DFT results

When Mg/Zr co-doped zinc-blende GaN (12.5% Mg and 12.5% Zr, as fractions of cation sites) (zero external stress, random alloy modelled by one Ga$_{36}$Mg$_{6}$Zr$_{6}$N$_{48}$ SQS) is calculated with r2SCAN+rVV10 (remark: the same calculation in HSE06 missed its lab check), the calculated energy gap (counting any defect levels) is 2.16 eV.
We ran HSE06 on r2SCAN+rVV10 geometries on Sr-doped polar orthorhombic Hf$_{0.5}$Zr$_{0.5}$O$_{2}$ (Pca2₁) with Sr on 3.12% of cation sites and charge-compensating vacancies on 1.56% of O sites (film orientation (111), +1% biaxial strain, Zr$_{16}$Hf$_{15}$SrO$_{63}$ simulation cell, one quasi-random structure) (remark: not checked against measurements) and found that its calculated energy gap (counting any defect levels) is 5.15 eV.
We ran LDA on GaN, layered hexagonal, buckling suppressed by constraint, cation-site dopants Ca (8.33%) and Si (8.33%) (zero external stress, random alloy modelled by one Ga$_{40}$Ca$_{4}$Si$_{4}$N$_{48}$ SQS) (remark: the same calculation in HSE06 missed its lab check) and found that its calculated energy gap (counting any defect levels) is 1.65 eV.
We ran r2SCAN+rVV10 on the (10$\bar{1}$0)-oriented 180° domain wall in CuI with the wurtzite structure (zigzag-type domain wall, IDB* configuration, strained biaxially by -3% transverse to the polar axis) (remark: not checked against measurements; small changes of the gap are unreliable) and found that its calculated energy gap (of a single domain, on the supercell's k-mesh) is 1.72 eV, its calculated energy gap (with the walls, on the supercell's k-mesh) is 1.65 eV, its E$_{VBM}$ − E$_{VBM}$(single domain) is -0.06 eV and its conduction band minimum relative to that of a single domain is -0.13 eV.
When a bilayer van der Waals heterostructure of HfS$_{2}$ on GaS with parallel AbbA CaB stacking (site letters run upward, cations lowercase and anions uppercase, layers constrained to equal in-plane lattice constants) is calculated with HSE06 on r2SCAN+rVV10 geometries (remark: not checked against measurements), the calculated energy gap is 1.65 eV.
We ran HSE06 on r2SCAN+rVV10 geometries on HfO$_{2}$ in the polar orthorhombic Pca2_1 structure with La replacing 6.25% and Gd replacing 6.25% of the cations, charge-balanced by vacancies on 3.12% of the O sites (stress-free, one Hf$_{28}$La$_{2}$Gd$_{2}$O$_{62}$ SQS, most favourable unconstrained ferroelectric reversal path identified in a cell of 32 f.u.) (remark: 4f levels left out) and found that its calculated energy gap (at the transition state) is 5.48 eV.
We ran HSE06 on r2SCAN+rVV10 geometries on Hf-doped wurtzite GaN with Hf on 12.5% of cation sites and charge-compensating vacancies on 4.17% of cation sites (stress-free, one Ga$_{40}$Hf$_{6}$N$_{48}$ SQS, homogeneous ferroelectric reversal along the path through the layered-hexagonal nonpolar reference) and found that its calculated energy gap (at the transition state) is 2.73 eV.
When zinc blende Al0.67Sc0.33N with Y on 4.17% of the cation sites (stress-free, one quasi-random Al30Sc16Y2N48 cell) is calculated with HSE06 on r2SCAN+rVV10 geometries (remark: this method missed its lab check), the calculated energy gap (counting any defect levels) is 3.83 eV.
When monoclinic P21/c ZrO$_{2}$ with 3.12% anion-site N doping and 1.56% of O sites vacant for charge compensation (variable-cell relaxation to zero stress, Zr$_{32}$O$_{61}$N$_{2}$ supercell) is calculated with HSE06 on r2SCAN+rVV10 geometries (remark: not checked against measurements), the calculated energy gap (counting any defect levels) is 4.83 eV.
When Ga-doped, O-deficient tetragonal Hf$_{0.5}$Zr$_{0.5}$O$_{2}$ (P42/nmc) with Ga on 6.25% of cation sites and compensating vacancies on 1.56% of O sites (in-plane lattice fixed to the polar phase's (111) plane at -1% biaxial strain, most stable orientation of this phase, one Hf$_{15}$Zr$_{15}$Ga$_{2}$O$_{63}$ special quasirandom structure) is calculated with r²SCAN (remark: not checked against measurements; the tetragonal cell is distorted, and is tetragonal only on average), the calculated energy gap (counting any defect levels) is 4.63 eV.
When wz-Al$_{0.67}$Sc$_{0.33}$N with a cation-site Ga concentration of 8.33% ((0001) thin film, in-plane biaxial strain 0%, one Al$_{28}$Sc$_{16}$Ga$_{4}$N$_{48}$ quasirandom supercell, homogeneous ferroelectric switching along the path through the planar h-BN-like configuration) is calculated with HSE06 on r2SCAN+rVV10 geometries, the calculated energy gap (at the transition state) is 2.64 eV.
When HfO$_{2}$ in the polar orthorhombic Pca2_1 structure with Si replacing 6.25% of the cations, the dopants filling adjacent (001) cation planes of the polar phase in turn (variable-cell relaxation to zero stress, Hf$_{30}$Si$_{2}$O$_{64}$ supercell) is calculated with HSE06 on r2SCAN+rVV10 geometries (remark: not checked against measurements), the calculated energy gap (counting any defect levels) is 6.06 eV.
We ran HSE on polar orthorhombic (Pca21) Hf0.5Zr0.5O2 with Y on 3.12% of the cation sites and H on 1.56% of the anion sites (stress-free, one quasi-random Zr16Hf15YO63H cell) (remark: not checked against measurements) and found that its calculated energy gap (counting any defect levels) is 5.70 eV.
We ran r2SCAN+rVV10 on the (21$\bar{3}$0)-oriented 180° domain wall in BeO with the wurtzite structure (IDB* structure, kink-kink separation 2.5 cells, kink-mediated wall motion using the existing kinks, ε$_{biax}$ = -2% (⊥ polar axis)) (remark: not checked against measurements; small changes of the gap are unreliable) and found that its calculated energy gap (of a single domain, on the supercell's k-mesh) is 8.84 eV, its calculated energy gap (with the walls, on the supercell's k-mesh) is 8.85 eV, its E$_{VBM}$ − E$_{VBM}$(single domain) is -0.02 eV and its conduction band minimum relative to that of a single domain is 0.00 eV.
When a 7-layer stack of BN in Ab Bc Ca Ab Bc Ca Ab stacking (atomic planes listed from the bottom, A/B/C for anions and a/b/c for cations) is calculated with rev-vdW-DF2 with spin-orbit coupling (remark: not checked against measurements), the calculated energy gap is 3.59 eV.
We ran HSE on wz-AlN with a cation-site Gd concentration of 4.17% (zero external stress, random alloy modelled by one Al$_{46}$Gd$_{2}$N$_{48}$ SQS) (remark: this method missed its lab check; 4f levels left out) and found that its calculated energy gap (counting any defect levels) is 5.29 eV.
We ran HSE06 on r2SCAN+rVV10 geometries on antipolar Pbca-HfO$_{2}$ with 6.25% of the host cations replaced by lead and 3.12% of the oxygen sites left vacant to compensate (zero external stress, random alloy modelled by one Hf$_{30}$Pb$_{2}$O$_{62}$ SQS) (remark: not checked against measurements) and found that its calculated energy gap (counting any defect levels) is 4.14 eV.
When antipolar Pbca-HfO$_{2}$ with 18.8% of the host cations replaced by erbium and 4.69% of the oxygen sites left vacant to compensate (zero external stress, random alloy modelled by one Hf$_{26}$Er$_{6}$O$_{61}$ SQS) is calculated with HSE06 on r2SCAN+rVV10 geometries (remark: not checked against measurements; a more distorted form of the stress-free antipolar phase is lower; 4f levels left out), the calculated energy gap (counting any defect levels) is 5.57 eV.
When antipolar orthorhombic (Pbca) Hf0.5Zr0.5O2 with Gd on 6.25% of the cation sites and compensating vacancies on 1.56% of the O sites (stress-free, one quasi-random Hf15Zr15Gd2O63 cell) is calculated with r²SCAN (remark: not checked against measurements; 4f levels left out), the calculated energy gap (counting any defect levels) is 4.00 eV.
When Bi/Ta co-substituted rutile TiO$_{2}$ (1 Bi and 1 Ta per 8 f.u., each replacing one Ti) (lowest-energy configuration found, relaxed to zero stress, space group Cm) is calculated with LDA (remark: not checked against measurements), the calculated energy gap is 1.36 eV.
When Hf$_{0.25}$Zr$_{0.75}$O$_{2}$ + 6.25 at.% Ge (cation basis), orthorhombic Pbca, antipolar (zero external stress, random alloy modelled by one Zr$_{23}$Hf$_{7}$Ge$_{2}$O$_{64}$ SQS) is calculated with LDA (remark: not checked against measurements), the calculated energy gap (counting any defect levels) is 3.35 eV.
We ran r2SCAN+rVV10 on antipolar orthorhombic (Pbca) HfO$_{2}$ with Si on 6.25% of cation sites and uncompensated O vacancies on 1.56% of O sites (zero external stress, random alloy modelled by one Hf$_{30}$Si$_{2}$O$_{63}$ SQS) (remark: not checked against measurements) and found that its calculated energy gap (counting any defect levels) is 2.56 eV.
We ran r2SCAN+rVV10 on a 180° wall with an (100) wall plane in the polar o-phase (Pca2_1) of HfO$_{2}$ (with the tetragonal pattern kept and the polar layers in register) (remark: not checked against measurements) and found that its calculated energy gap (of a single domain, on the supercell's k-mesh) is 4.97 eV, its calculated energy gap (with the walls, on the supercell's k-mesh) is 4.82 eV, its E$_{VBM}$ − E$_{VBM}$(single domain) is 0.06 eV and its conduction band minimum relative to that of a single domain is -0.10 eV.
We ran HSE06 on r2SCAN+rVV10 geometries on Sc-doped zinc-blende AlN (41.7% of cations replaced) (zero external stress, random alloy modelled by one Al$_{28}$Sc$_{20}$N$_{48}$ SQS) (remark: this method missed its lab check) and found that its calculated energy gap (counting any defect levels) is 3.94 eV.
We ran r2SCAN+rVV10 on the 180° domain wall on (10-10) in wurtzite CdSe (the zigzag inversion boundary IDB*, at -3% biaxial strain across the polar axis) (remark: not checked against measurements; small changes of the gap are unreliable) and found that its calculated energy gap (of a single domain, on the supercell's k-mesh) is 0.99 eV, its calculated energy gap (with the walls, on the supercell's k-mesh) is 1.03 eV, its E$_{VBM}$ − E$_{VBM}$(single domain) is 0.01 eV and its conduction band minimum relative to that of a single domain is 0.04 eV.
When Mg-Zr co-doped wurtzite AlN with 25% Mg and 25% Zr on the cation sites (zero external stress, random alloy modelled by one Al$_{24}$Mg$_{12}$Zr$_{12}$N$_{48}$ SQS) is calculated with HSE06 on r2SCAN+rVV10 geometries (remark: this method missed its lab check), the calculated energy gap (counting any defect levels) is 2.87 eV.
We ran GGA-PBEsol on wurtzite-phase AlN (at the equilibrium lattice parameters) (remark: the same calculation in HSE06 missed its lab check) and found that its calculated energy gap is 4.11 eV.
We ran HSE06 on r2SCAN+rVV10 geometries on Pbcn-phase HfO$_{2}$ with Mg substituting 3.12% of the cations, compensated by O vacancies at 1.56% of O sites (in-plane lattice fixed to the polar phase's (111) plane at +3% biaxial strain, most stable orientation of this phase, one Hf$_{31}$MgO$_{63}$ special quasirandom structure) (remark: not checked against measurements) and found that its calculated energy gap (counting any defect levels) is 5.66 eV.
When antipolar Pbca-ZrO$_{2}$ with 3.12% of the host cations replaced by strontium and 1.56% of the oxygen sites left vacant to compensate (in-plane lattice fixed to the polar phase's (111) plane at -2% biaxial strain, most stable orientation of this phase, one Zr$_{31}$SrO$_{63}$ special quasirandom structure) is calculated with HSE06 on r2SCAN+rVV10 geometries (remark: not checked against measurements), the calculated energy gap (counting any defect levels) is 5.42 eV.
When yttrium-doped Hf$_{0.5}$Zr$_{0.5}$O$_{2}$, monoclinic P21/c polymorph, 6.25% cation-site substitution, 1.56% of O sites vacant as compensation (in-plane lattice fixed to the polar phase's (001) plane at -2% biaxial strain, most stable orientation of this phase, one Hf$_{15}$Zr$_{15}$Y$_{2}$O$_{63}$ special quasirandom structure) is calculated with HSE06 on r2SCAN+rVV10 geometries (remark: not checked against measurements), the calculated energy gap (counting any defect levels) is 5.27 eV.
We ran LDA on polar orthorhombic (Pca21) ZrO2 with Sn on 6.25% of the cation sites and uncompensated vacancies on 3.12% of the O sites (stress-free, one quasi-random Zr30Sn2O62 cell) (remark: not checked against measurements) and found that its calculated energy gap (counting any defect levels) is 2.34 eV.
When Ca/Zr co-doped zinc-blende AlN (4.17% Ca and 4.17% Zr, as fractions of cation sites) (zero external stress, random alloy modelled by one Al$_{44}$Ca$_{2}$Zr$_{2}$N$_{48}$ SQS) is calculated with LDA (remark: the same calculation in HSE06 missed its lab check), the calculated energy gap (counting any defect levels) is 1.98 eV.